Calculated properties

r2SCAN+rVV10 predicts that ZrCp(NMe2)3 adsorbed on Si0.5Ge0.5(100), with OH on each dimer's Si and H on its Ge, on alternate sides of the row (coverage 0.82 per nm², intact) (remark: one random arrangement of the alloy; at best metastable, as a reacted form is lower in r2SCAN+rVV10) has a d_min(Zr_ads-O_surf) of 2.24 Å, a d_min(N_ads-Si_surf) of 1.90 Å, a maximum adsorption-induced Zr–N bond length change of 0.291 Å, a maximum adsorption-induced C–N bond length change of 0.031 Å and a maximum adsorption-induced Zr–C bond length change of -0.020 Å.